Computed values

PET-OMAD-S (machine-learned potential) gives Pd1 Sb1 Sr1 in P-6m2, no. 187 (under uniaxial strain of +1% in the [1-100] direction) (remark: without LO-TO splitting) a highest optical phonon frequency at Γ of 193 cm⁻¹.
PBEsol gives As1 P1 Pd1 Rb2 in P2<sub>1</sub>/m, no. 11 (+1.2% biaxial strain parallel to (001)) (remark: doubtful) an ε<sub>s</sub> of 12.8.
PBEsol gives KLi2Sb in Pmmn a polycrystalline transverse sound velocity of 2.081 km/s and a Debye temperature from elastic constants of 229.2 K.
HSE06+D3 gives In1 S3 Si1 in P-31m, no. 162 (+0.5% biaxial strain parallel to (0001)) a theoretical bandgap energy of 2.28 eV.
PBEsol predicts that ordered AlP<sub>0.5</sub>Sb<sub>0.5</sub> in Pmc2<sub>1</sub>, no. 26 (under uniaxial strain of -1.2% in the [001] direction) (remark: without LO-TO splitting) has a highest optical phonon frequency at Γ of 426 cm⁻¹.
r2SCAN gives BaNbNO2 in P4mm a V/N of 14.6 A^3/atom.
PBEsol gives Ba1 P2 Rh1 Ru1 in I-4m2, no. 119 a V/N of 19.3 A^3/atom.
r2SCAN gives Cs2CaCdBi2 in P-4m2 a formation enthalpy of -0.72 eV atom⁻¹.
HSE03 gives Mg1 Mn2 O7 Zn4 in R3m, no. 160 (with the lattice vectors of MgCd<sub>2</sub>Zn<sub>4</sub>O<sub>7</sub>) a magnetic moment of 0.71 μ_B/atom.
r2SCAN predicts that Pb2MgSnTe4 in P4mm has a V/N of 32.4 A^3/atom.
PBEsol+SOC gives La2BiO2 in I4/mmm an average DOS within approximately ±0.2 eV of the Fermi level of 0.171 states/eV per atom.
optB86b-vdW gives CdZn3Se3Te in Cm (remark: doubtful: it includes the strain energy of another functional's geometry) a formation enthalpy of -0.53 eV atom⁻¹.